Calculations on CaF6Nb (space group P-1) with r²SCAN shifted to the HSE06 gap yield a RI (long-wavelength limit) of 1.42, an ε∞ of 2.02, an optical constant n at 589 nm of 1.47, a long-wavelength refractive-index anisotropy of 0.008, a birefringence at a wavelength of 589 nm of 0.012 and an E_onset (direct absorption, α = 1/μm) of 2.35 eV.

With r²SCAN shifted to the HSE06 gap, we obtain for Ac2NpO8Rb (space group P2/m) a RI (long-wavelength limit) of 2.05, an ε∞ of 4.20, an optical constant n at 589 nm of 2.15, a long-wavelength refractive-index anisotropy of 0.062, a birefringence at a wavelength of 589 nm of 0.035 and an E_onset (direct absorption, α = 1/μm) of 3.01 eV.

With r²SCAN+rVV10 shifted to the HSE06 gap, we obtain for K2MoO2S2 (space group C2/c) a RI (long-wavelength limit) of 2.10, an ε∞ of 4.39, an optical constant n at 589 nm of 2.23, a long-wavelength refractive-index anisotropy of 0.342, a birefringence at a wavelength of 589 nm of 0.516 and an Abbe coefficient of 8.8.

With r²SCAN+rVV10 shifted to the HSE06 gap, we obtain for C12H16OSi (space group P2_1) a RI (long-wavelength limit) of 1.70, an ε∞ of 2.91, an optical constant n at 589 nm of 1.74, a long-wavelength refractive-index anisotropy of 0.138, a birefringence at a wavelength of 589 nm of 0.167 and an Abbe coefficient of 28.

With r²SCAN+U shifted to the HSE06 gap, we obtain for FeO12P3TiZn (space group R3c) a RI (long-wavelength limit) of 1.81, an ε∞ of 3.27, an optical constant n at 589 nm of 1.85, a long-wavelength refractive-index anisotropy of 0.012, a birefringence at a wavelength of 589 nm of 0.008 and an Abbe coefficient of 25.

With r²SCAN+rVV10 shifted to the HSE06 gap, we obtain for C12H12N4O4Zn (space group P-1) a RI (long-wavelength limit) of 1.71, an ε∞ of 2.92, an optical constant n at 589 nm of 1.74, a long-wavelength refractive-index anisotropy of 0.159, a birefringence at a wavelength of 589 nm of 0.172 and an Abbe coefficient of 31.

With r²SCAN shifted to the HSE06 gap, we obtain for HoLi4Se8Sm3 (space group R-3m) a RI (long-wavelength limit) of 2.49, an ε∞ of 6.22, an optical constant n at 589 nm of 2.69, a long-wavelength refractive-index anisotropy of 0.112, a birefringence at a wavelength of 589 nm of 0.152 and an E_onset (direct absorption, α = 1/μm) of 3.24 eV.

With r²SCAN+rVV10 shifted to the HSE06 gap, we obtain for C6H4N8O3 (space group C2/c) a RI (long-wavelength limit) of 1.81, an ε∞ of 3.28, an optical constant n at 589 nm of 1.87, a long-wavelength refractive-index anisotropy of 0.525, a birefringence at a wavelength of 589 nm of 0.598 and an Abbe coefficient of 17.

Calculations on Cd(NO3)2·4H2O (space group Fdd2) with r²SCAN+rVV10 shifted to the HSE06 gap yield a RI (long-wavelength limit) of 1.59, an ε∞ of 2.53, an optical constant n at 589 nm of 1.61, a long-wavelength refractive-index anisotropy of 0.107, a birefringence at a wavelength of 589 nm of 0.113 and an Abbe coefficient of 49.

With r²SCAN shifted to the HSE06 gap, we obtain for AgF6Tl3 (space group C2/m) a RI (long-wavelength limit) of 1.86, an ε∞ of 3.47, an optical constant n at 589 nm of 1.93, a long-wavelength refractive-index anisotropy of 0.018, a birefringence at a wavelength of 589 nm of 0.026 and an Abbe coefficient of 15.

With r²SCAN shifted to the HSE06 gap, we obtain for B14Cl2Li10O25 (space group F23) a RI (long-wavelength limit) of 1.62, an ε∞ of 2.63, an optical constant n at 589 nm of 1.63, an Abbe coefficient of 91, an E_onset (direct absorption, α = 1/μm) of 8.37 eV and a calculated optical absorption onset relative to Eg of 0.07 eV.

With r²SCAN+rVV10 shifted to the HSE06 gap, we obtain for C12H11FO4S (space group P-1) a RI (long-wavelength limit) of 1.70, an ε∞ of 2.90, an optical constant n at 589 nm of 1.74, a long-wavelength refractive-index anisotropy of 0.262, a birefringence at a wavelength of 589 nm of 0.303 and an Abbe coefficient of 25.